Relaxed structures from a DFT study of Sc on Zr's site at the prismatic ⟨a⟩ edge dislocation in Zr (P63/mmc)

They can include metastable forms and reference structures, such as a clean host or a free molecule. Learned potentials proposed many of the starting structures, and made any amorphous part.

The defect in the dipole's cell (ScZr647), relaxed in PBEsol with the first 412 atoms held:
648
Lattice="42.8226 0 0 1.4974 33.2304 0 0 0 10.2462" pbc="T T T"
Zr 25.672 1.623 0.001
Zr 22.397 1.718 0.001
Zr 38.797 1.658 0.001
Zr 19.105 1.843 0.001
Zr 42.098 1.768 0.001
Zr 2.595 1.905 0.001
Zr 5.899 1.98 0.001
Zr 9.207 1.999 0
Zr 12.515 1.992 0
Zr 15.815 1.95 0.001
Zr 27.325 4.314 0.002
Zr 30.59 4.271 0.002
Zr 33.858 4.281 0.002
Zr 37.131 4.336 0.002
Zr 24.057 4.397 0.002
Zr 40.414 4.427 0.001
Zr 20.778 4.509 0.001
Zr 0.894 4.551 0.001
Zr 17.471 4.646 0.001
Zr 4.231 4.682 0.001
Zr 7.544 4.727 0
Zr 10.853 4.735 0
Zr 14.162 4.714 0.001
Zr 28.981 7.032 0.002
Zr 32.212 7.011 0.002
Zr 35.45 7.041 0.002
Zr 25.745 7.098 0.002
Zr 38.702 7.116 0.001
Zr 22.488 7.199 0.002
Zr 41.988 7.227 0.001
Zr 19.185 7.325 0.002
Zr 2.51 7.369 0
Zr 5.886 7.537 -0.001
Zr 15.815 7.493 0.002
Zr 9.193 7.571 0
Zr 12.492 7.559 0
Zr 27.467 9.833 0.002
Zr 30.615 9.784 0.002
Zr 33.768 9.786 0.002
Zr 36.917 9.84 0.002
Zr 24.33 9.92 0.002
Zr 40.05 9.937 0.001
Zr 21.213 10.041 0.002
Zr 43.151 10.082 0
Zr 18.153 10.219 0.001
Zr 3.355 10.304 0
Zr 6.324 10.525 0
Zr 15.158 10.459 0
Zr 9.267 10.57 -0.001
Zr 12.204 10.558 0.001
Zr 22.896 12.801 0.002
Zr 1.659 13.036 0
Zr 19.847 12.976 0.001
Zr 4.687 13.236 0
Zr 16.818 13.181 0.001
Zr 7.727 13.33 0
Zr 10.751 13.344 0
Zr 13.777 13.309 0.001
Zr 21.46 15.733 0.001
Zr 18.414 15.911 0.001
Zr 3.085 15.954 0
Zr 15.351 16.044 0
Zr 6.154 16.076 0
Zr 9.221 16.135 0
Zr 12.281 16.124 0
Zr 19.999 18.65 0.001
Zr 4.565 18.797 0
Zr 16.923 18.771 0
Zr 7.654 18.88 0
Zr 10.747 18.906 0
Zr 13.839 18.861 0
Zr 18.519 21.497 0
Zr 6.061 21.604 0
Zr 12.302 21.647 0
Zr 15.416 21.59 0
Zr 9.18 21.653 0
Zr 20.145 24.205 0
Zr 4.434 24.31 0.001
Zr 17.028 24.303 0
Zr 7.579 24.374 0
Zr 10.735 24.395 0
Zr 13.888 24.37 0
Zr 18.805 26.991 0
Zr 5.873 27.066 0.001
Zr 9.109 27.109 0
Zr 12.341 27.111 0
Zr 15.57 27.069 0
Zr 20.538 29.638 0
Zr 4.163 29.723 0.001
Zr 17.263 29.738 0
Zr 7.441 29.791 0
Zr 10.717 29.817 0
Zr 13.992 29.8 0
Zr 41.984 32.232 0.001
Zr 22.217 32.285 0.001
Zr 2.478 32.367 0.001
Zr 18.929 32.405 0.001
Zr 5.774 32.464 0.001
Zr 9.064 32.509 0
Zr 12.359 32.514 0
Zr 15.648 32.483 0.001
Zr 24.01 0.812 2.562
Zr 20.722 0.927 2.562
Zr 40.465 0.885 2.563
Zr 0.959 1.019 2.562
Zr 17.437 1.04 2.562
Zr 4.252 1.104 2.562
Zr 7.548 1.144 2.562
Zr 10.858 1.146 2.562
Zr 14.158 1.115 2.562
Zr 28.945 3.427 2.563
Zr 32.221 3.416 2.563
Zr 35.497 3.45 2.563
Zr 25.674 3.481 2.563
Zr 38.778 3.525 2.563
Zr 22.4 3.577 2.563
Zr 42.074 3.641 2.563
Zr 19.111 3.702 2.562
Zr 2.565 3.772 2.562
Zr 5.868 3.815 2.562
Zr 9.192 3.811 2.562
Zr 12.52 3.81 2.562
Zr 15.829 3.793 2.562
Zr 30.59 6.118 2.563
Zr 33.822 6.127 2.563
Zr 24.126 6.227 2.563
Zr 27.36 6.154 2.563
Zr 37.06 6.177 2.563
Zr 20.871 6.325 2.563
Zr 40.314 6.259 2.563
Zr 0.78 6.364 2.562
Zr 4.149 6.444 2.561
Zr 7.514 6.436 2.561
Zr 10.855 6.436 2.562
Zr 14.204 6.439 2.563
Zr 17.565 6.43 2.563
Zr 32.183 8.837 2.564
Zr 25.886 8.916 2.563
Zr 29.029 8.854 2.564
Zr 35.339 8.866 2.564
Zr 38.481 8.937 2.563
Zr 22.765 9.011 2.563
Zr 41.598 9.038 2.562
Zr 19.672 9.122 2.563
Zr 1.852 9.156 2.561
Zr 7.788 9.242 2.561
Zr 10.742 9.245 2.56
Zr 13.693 9.245 2.559
Zr 4.849 9.253 2.56
Zr 16.643 9.253 2.563
Zr 24.39 11.719 2.563
Zr 21.299 11.835 2.563
Zr 43.042 11.869 2.562
Zr 3.256 12.031 2.561
Zr 18.245 11.991 2.562
Zr 6.252 12.135 2.561
Zr 9.245 12.12 2.561
Zr 12.247 12.128 2.562
Zr 15.234 12.129 2.562
Zr 22.905 14.56 2.562
Zr 19.847 14.716 2.562
Zr 1.649 14.751 2.562
Zr 4.686 14.91 2.562
Zr 16.806 14.877 2.562
Zr 7.721 14.977 2.562
Zr 10.741 14.984 2.562
Zr 13.764 14.97 2.562
Zr 21.44 17.472 2.562
Zr 18.396 17.64 2.562
Zr 3.083 17.668 2.562
Zr 6.146 17.778 2.561
Zr 9.209 17.829 2.561
Zr 12.265 17.821 2.561
Zr 15.333 17.754 2.562
Zr 20.008 20.408 2.561
Zr 16.929 20.532 2.562
Zr 4.534 20.555 2.562
Zr 7.631 20.631 2.562
Zr 13.832 20.615 2.561
Zr 10.731 20.654 2.562
Zr 18.584 23.295 2.561
Zr 6 23.404 2.562
Zr 12.303 23.443 2.561
Zr 15.45 23.387 2.561
Zr 9.15 23.45 2.561
Zr 20.449 26.014 2.561
Zr 4.234 26.131 2.562
Zr 17.187 26.119 2.561
Zr 7.483 26.199 2.562
Zr 10.718 26.221 2.562
Zr 13.95 26.192 2.561
Zr 22.161 28.705 2.562
Zr 2.528 28.824 2.562
Zr 18.88 28.819 2.561
Zr 5.808 28.908 2.562
Zr 15.611 28.906 2.561
Zr 9.079 28.956 2.562
Zr 12.346 28.957 2.561
Zr 23.836 31.37 2.562
Zr 20.542 31.496 2.562
Zr 43.67 31.486 2.562
Zr 4.143 31.59 2.562
Zr 17.265 31.596 2.562
Zr 7.425 31.656 2.562
Zr 10.708 31.683 2.562
Zr 13.991 31.662 2.562
Zr 25.672 1.623 5.125
Zr 22.397 1.718 5.124
Zr 38.797 1.658 5.125
Zr 19.105 1.843 5.124
Zr 42.098 1.768 5.124
Zr 2.595 1.905 5.124
Zr 5.899 1.98 5.124
Zr 9.207 1.999 5.123
Zr 12.515 1.992 5.123
Zr 15.815 1.95 5.124
Zr 27.325 4.314 5.125
Zr 30.59 4.271 5.125
Zr 33.857 4.28 5.125
Zr 37.131 4.336 5.125
Zr 24.057 4.397 5.125
Zr 40.414 4.427 5.124
Zr 20.778 4.509 5.124
Zr 0.894 4.551 5.124
Zr 17.471 4.646 5.124
Zr 4.231 4.682 5.124
Zr 7.544 4.728 5.123
Zr 10.853 4.735 5.123
Zr 14.162 4.714 5.124
Zr 28.981 7.032 5.125
Zr 32.212 7.011 5.125
Zr 35.45 7.041 5.125
Zr 25.745 7.098 5.125
Zr 38.702 7.116 5.125
Zr 22.489 7.199 5.125
Zr 41.988 7.227 5.124
Zr 19.185 7.325 5.125
Zr 2.51 7.369 5.123
Zr 5.886 7.537 5.122
Zr 15.815 7.493 5.125
Zr 9.193 7.571 5.123
Zr 12.492 7.559 5.123
Zr 27.467 9.833 5.125
Zr 30.615 9.784 5.125
Zr 33.768 9.786 5.125
Zr 36.917 9.84 5.125
Zr 24.33 9.92 5.125
Zr 40.05 9.937 5.124
Zr 21.213 10.041 5.125
Zr 43.151 10.082 5.123
Zr 18.153 10.219 5.124
Zr 3.355 10.304 5.123
Zr 6.324 10.525 5.123
Zr 15.158 10.459 5.123
Zr 9.267 10.57 5.123
Zr 12.204 10.558 5.124
Zr 22.896 12.801 5.125
Zr 1.659 13.036 5.123
Zr 19.847 12.975 5.125
Zr 4.687 13.236 5.123
Zr 16.818 13.181 5.124
Zr 7.727 13.33 5.123
Zr 10.75 13.344 5.123
Zr 13.776 13.309 5.124
Zr 21.46 15.733 5.124
Zr 18.414 15.911 5.124
Zr 3.085 15.954 5.123
Zr 15.351 16.044 5.124
Zr 6.154 16.076 5.123
Zr 9.221 16.135 5.123
Zr 12.281 16.124 5.123
Zr 19.999 18.65 5.124
Zr 4.565 18.797 5.123
Zr 16.923 18.771 5.124
Zr 7.654 18.88 5.123
Zr 10.747 18.906 5.123
Zr 13.839 18.861 5.123
Zr 18.519 21.497 5.123
Zr 6.061 21.604 5.123
Zr 12.302 21.647 5.123
Zr 15.416 21.59 5.123
Zr 9.18 21.653 5.123
Zr 20.145 24.205 5.123
Zr 4.434 24.31 5.124
Zr 17.028 24.303 5.123
Zr 7.579 24.374 5.123
Zr 10.735 24.395 5.123
Zr 13.888 24.37 5.123
Zr 18.805 26.991 5.123
Zr 5.873 27.066 5.124
Zr 9.109 27.109 5.123
Zr 12.341 27.111 5.123
Zr 15.57 27.069 5.123
Zr 20.538 29.638 5.123
Zr 4.163 29.723 5.124
Zr 17.263 29.738 5.123
Zr 7.441 29.791 5.123
Zr 10.717 29.817 5.123
Zr 13.992 29.8 5.123
Zr 41.984 32.232 5.124
Zr 22.217 32.285 5.124
Zr 2.478 32.367 5.124
Zr 18.929 32.405 5.124
Zr 5.774 32.464 5.124
Zr 9.064 32.509 5.124
Zr 12.359 32.514 5.123
Zr 15.648 32.483 5.124
Zr 24.01 0.812 7.685
Zr 20.722 0.927 7.685
Zr 40.465 0.885 7.686
Zr 0.959 1.019 7.685
Zr 17.437 1.04 7.685
Zr 4.252 1.104 7.685
Zr 7.547 1.144 7.685
Zr 10.857 1.146 7.685
Zr 14.158 1.115 7.685
Zr 28.945 3.427 7.686
Zr 32.221 3.416 7.686
Zr 35.497 3.45 7.686
Zr 25.674 3.481 7.686
Zr 38.778 3.526 7.686
Zr 22.4 3.577 7.686
Zr 42.074 3.641 7.686
Zr 19.111 3.702 7.685
Zr 2.565 3.772 7.686
Zr 5.868 3.815 7.685
Zr 9.192 3.811 7.685
Zr 12.52 3.81 7.685
Zr 15.829 3.793 7.685
Zr 30.59 6.118 7.686
Zr 33.822 6.127 7.686
Zr 24.126 6.227 7.686
Zr 27.36 6.154 7.686
Zr 37.06 6.177 7.686
Zr 20.871 6.325 7.686
Zr 40.314 6.259 7.686
Zr 0.78 6.364 7.685
Zr 4.149 6.444 7.684
Zr 7.513 6.436 7.684
Zr 10.855 6.436 7.685
Zr 14.203 6.439 7.686
Zr 17.565 6.43 7.686
Zr 32.183 8.837 7.687
Zr 25.886 8.916 7.686
Zr 29.029 8.854 7.687
Zr 35.339 8.866 7.687
Zr 38.481 8.937 7.686
Zr 22.765 9.011 7.686
Zr 41.598 9.038 7.685
Zr 19.672 9.122 7.686
Zr 1.852 9.156 7.684
Zr 7.788 9.242 7.684
Zr 10.742 9.245 7.683
Zr 13.693 9.245 7.682
Zr 4.849 9.253 7.683
Zr 16.643 9.253 7.686
Zr 24.39 11.719 7.686
Zr 21.299 11.835 7.686
Zr 43.042 11.869 7.685
Zr 3.256 12.031 7.684
Zr 18.245 11.991 7.685
Zr 6.252 12.135 7.684
Zr 9.245 12.12 7.684
Zr 12.247 12.129 7.685
Zr 15.234 12.129 7.685
Zr 22.905 14.56 7.686
Zr 19.847 14.716 7.685
Zr 1.649 14.751 7.685
Zr 4.686 14.91 7.685
Zr 16.806 14.877 7.685
Zr 7.721 14.977 7.685
Zr 10.741 14.984 7.685
Zr 13.764 14.969 7.685
Zr 21.44 17.472 7.685
Zr 18.396 17.64 7.685
Zr 3.083 17.668 7.685
Zr 6.146 17.778 7.684
Zr 9.209 17.829 7.684
Zr 12.265 17.821 7.684
Zr 15.333 17.754 7.685
Zr 20.008 20.408 7.684
Zr 16.929 20.532 7.684
Zr 4.534 20.555 7.685
Zr 7.631 20.631 7.685
Zr 13.832 20.615 7.684
Zr 10.731 20.654 7.685
Zr 18.584 23.295 7.684
Zr 6 23.404 7.685
Zr 12.303 23.443 7.684
Zr 15.45 23.387 7.684
Zr 9.15 23.45 7.684
Zr 20.449 26.014 7.684
Zr 4.234 26.131 7.685
Zr 17.187 26.119 7.684
Zr 7.483 26.199 7.685
Zr 10.719 26.221 7.684
Zr 13.95 26.192 7.684
Zr 22.161 28.705 7.685
Zr 2.528 28.824 7.685
Zr 18.88 28.819 7.685
Zr 5.808 28.908 7.685
Zr 15.611 28.906 7.684
Zr 9.079 28.956 7.684
Zr 12.346 28.957 7.685
Zr 23.836 31.37 7.685
Zr 20.542 31.496 7.685
Zr 43.67 31.486 7.686
Zr 4.143 31.59 7.685
Zr 17.265 31.596 7.685
Zr 7.425 31.656 7.685
Zr 10.708 31.683 7.685
Zr 13.991 31.662 7.685
Zr 32.231 1.548 0.002
Zr 28.947 1.563 0.001
Zr 35.514 1.584 0.001
Zr 29.077 12.608 0.001
Zr 32.177 12.576 0.001
Zr 35.277 12.609 0.001
Zr 25.979 12.684 0.001
Zr 38.372 12.695 0.001
Zr 41.447 12.829 0.001
Zr 30.638 15.407 0
Zr 33.693 15.403 0.002
Zr 27.57 15.463 0.001
Zr 36.756 15.469 0.001
Zr 24.506 15.57 0.001
Zr 39.82 15.584 0.001
Zr 42.86 15.77 0.001
Zr 32.158 18.249 0
Zr 26.092 18.334 0
Zr 35.175 18.259 0.001
Zr 23.054 18.492 0.001
Zr 41.253 18.509 0
Zr 1.486 18.678 0.001
Zr 27.658 21.091 -0.001
Zr 30.646 21.093 0.001
Zr 33.651 21.117 0.011
Zr 24.653 21.22 -0.001
Zr 39.642 21.225 0.003
Zr 21.606 21.376 0
Zr 42.686 21.39 0.001
Zr 2.953 21.513 0.001
Zr 26.254 23.967 0
Zr 29.204 23.988 0.008
Zr 35.113 23.988 0.001
Zr 38.037 23.975 0.009
Zr 23.233 24.094 -0.001
Zr 41.049 24.101 0.002
Zr 1.314 24.214 0.001
Zr 25.378 26.791 0
Zr 28.736 26.794 0
Zr 32.084 26.795 -0.001
Zr 35.434 26.797 -0.001
Zr 38.803 26.787 0.004
Zr 22.064 26.893 0
Zr 42.163 26.888 0.001
Zr 2.624 26.99 0.001
Zr 27.108 29.433 0.001
Zr 30.42 29.42 -0.001
Zr 33.751 29.419 0.003
Zr 23.827 29.512 0.001
Zr 40.375 29.475 0.001
Zr 43.692 29.613 0.001
Zr 28.78 32.109 0.001
Zr 32.084 32.083 0.002
Zr 35.395 32.091 0.001
Zr 38.69 32.14 0.001
Zr 25.5 32.179 0.001
Zr 27.29 0.742 2.563
Zr 30.581 0.717 2.563
Zr 33.879 0.728 2.563
Zr 37.167 0.782 2.563
Zr 27.494 11.631 2.563
Zr 30.609 11.58 2.563
Zr 33.732 11.584 2.563
Zr 36.85 11.641 2.563
Zr 39.956 11.738 2.562
Zr 32.159 14.325 2.562
Zr 25.982 14.444 2.562
Zr 29.069 14.362 2.562
Zr 35.254 14.364 2.562
Zr 38.341 14.454 2.563
Zr 41.42 14.577 2.563
Zr 30.621 17.106 2.561
Zr 33.682 17.107 2.561
Zr 27.553 17.173 2.562
Zr 36.752 17.178 2.562
Zr 24.487 17.296 2.562
Zr 39.82 17.301 2.562
Zr 42.864 17.491 2.562
Zr 29.121 19.91 2.561
Zr 32.144 19.894 2.561
Zr 35.173 19.917 2.56
Zr 26.078 20.025 2.561
Zr 38.218 20.015 2.562
Zr 23.053 20.228 2.561
Zr 41.244 20.231 2.563
Zr 1.458 20.43 2.563
Zr 27.73 22.745 2.562
Zr 30.679 22.666 2.562
Sc 33.626 22.689 2.56
Zr 36.584 22.71 2.562
Zr 24.746 22.984 2.561
Zr 39.549 22.972 2.564
Zr 21.696 23.168 2.561
Zr 42.581 23.181 2.563
Zr 2.865 23.315 2.563
Zr 27.129 25.718 2.561
Zr 30.453 25.67 2.561
Zr 33.742 25.718 2.56
Zr 37.04 25.694 2.563
Zr 23.758 25.888 2.561
Zr 40.446 25.894 2.563
Zr 43.779 26.028 2.563
Zr 28.778 28.513 2.562
Zr 32.083 28.506 2.562
Zr 35.406 28.517 2.563
Zr 25.472 28.569 2.562
Zr 38.711 28.56 2.563
Zr 42.051 28.706 2.562
Zr 30.423 31.239 2.562
Zr 33.737 31.24 2.563
Zr 27.124 31.272 2.562
Zr 37.048 31.26 2.563
Zr 40.348 31.346 2.562
Zr 32.231 1.548 5.124
Zr 28.947 1.563 5.125
Zr 35.514 1.584 5.125
Zr 29.077 12.608 5.124
Zr 32.177 12.576 5.124
Zr 35.278 12.609 5.124
Zr 25.979 12.684 5.125
Zr 38.372 12.695 5.124
Zr 41.447 12.829 5.124
Zr 30.638 15.407 5.124
Zr 33.693 15.404 5.122
Zr 27.57 15.463 5.124
Zr 36.756 15.469 5.123
Zr 24.506 15.57 5.124
Zr 39.82 15.584 5.124
Zr 42.86 15.77 5.124
Zr 32.158 18.249 5.121
Zr 26.092 18.334 5.124
Zr 29.132 18.251 5.125
Zr 35.175 18.259 5.12
Zr 38.22 18.335 5.125
Zr 23.054 18.492 5.124
Zr 41.253 18.509 5.125
Zr 1.486 18.678 5.124
Zr 27.658 21.09 5.124
Zr 30.646 21.095 5.123
Zr 33.65 21.118 5.107
Zr 36.642 21.085 5.126
Zr 24.653 21.22 5.124
Zr 39.642 21.225 5.125
Zr 21.605 21.376 5.123
Zr 42.686 21.39 5.125
Zr 2.953 21.513 5.124
Zr 26.253 23.967 5.124
Zr 29.203 23.988 5.117
Zr 32.145 23.982 5.135
Zr 35.112 23.989 5.131
Zr 38.037 23.975 5.122
Zr 23.232 24.094 5.124
Zr 41.049 24.101 5.126
Zr 1.314 24.214 5.125
Zr 25.378 26.791 5.123
Zr 28.737 26.794 5.122
Zr 32.085 26.796 5.123
Zr 35.434 26.797 5.126
Zr 38.803 26.787 5.122
Zr 22.064 26.893 5.123
Zr 42.163 26.888 5.125
Zr 2.624 26.99 5.124
Zr 27.108 29.433 5.124
Zr 30.42 29.421 5.126
Zr 33.752 29.42 5.123
Zr 37.077 29.42 5.126
Zr 23.827 29.512 5.124
Zr 40.375 29.475 5.123
Zr 43.692 29.614 5.124
Zr 28.78 32.109 5.125
Zr 32.084 32.083 5.124
Zr 35.395 32.091 5.124
Zr 38.69 32.14 5.125
Zr 25.5 32.179 5.124
Zr 27.29 0.741 7.686
Zr 30.582 0.716 7.686
Zr 33.877 0.727 7.686
Zr 37.167 0.781 7.686
Zr 27.494 11.631 7.686
Zr 30.609 11.58 7.686
Zr 33.732 11.583 7.686
Zr 36.85 11.641 7.686
Zr 39.956 11.738 7.686
Zr 32.16 14.325 7.686
Zr 25.982 14.445 7.685
Zr 29.068 14.362 7.686
Zr 35.253 14.363 7.686
Zr 38.341 14.453 7.686
Zr 41.419 14.578 7.686
Zr 30.623 17.106 7.684
Zr 33.682 17.098 7.684
Zr 27.553 17.172 7.685
Zr 36.749 17.176 7.684
Zr 24.487 17.297 7.685
Zr 39.82 17.301 7.685
Zr 42.864 17.493 7.685
Zr 29.124 19.914 7.684
Zr 32.154 19.891 7.683
Zr 35.165 19.91 7.683
Zr 26.081 20.025 7.685
Zr 38.216 20.02 7.685
Zr 23.053 20.228 7.684
Zr 41.24 20.233 7.686
Zr 1.457 20.429 7.686
Zr 27.738 22.748 7.685
Zr 30.685 22.667 7.685
Zr 33.624 22.658 7.681
Zr 36.568 22.721 7.685
Zr 24.749 22.984 7.684
Zr 39.539 22.972 7.687
Zr 21.696 23.167 7.684
Zr 42.577 23.181 7.686
Zr 2.864 23.314 7.686
Zr 27.129 25.719 7.684
Zr 30.445 25.669 7.683
Zr 33.744 25.661 7.684
Zr 37.057 25.704 7.686
Zr 23.758 25.888 7.684
Zr 40.445 25.894 7.686
Zr 43.778 26.028 7.686
Zr 28.779 28.51 7.685
Zr 32.089 28.495 7.685
Zr 35.396 28.509 7.686
Zr 25.472 28.569 7.685
Zr 38.713 28.559 7.686
Zr 42.052 28.706 7.686
Zr 30.427 31.237 7.686
Zr 33.736 31.233 7.686
Zr 27.126 31.271 7.685
Zr 37.045 31.26 7.686
Zr 40.348 31.345 7.685
Zr 29.131 18.251 10.245
Zr 38.22 18.335 10.245
Zr 36.642 21.084 10.244
Zr 32.145 23.981 10.242
Zr 37.077 29.42 10.245
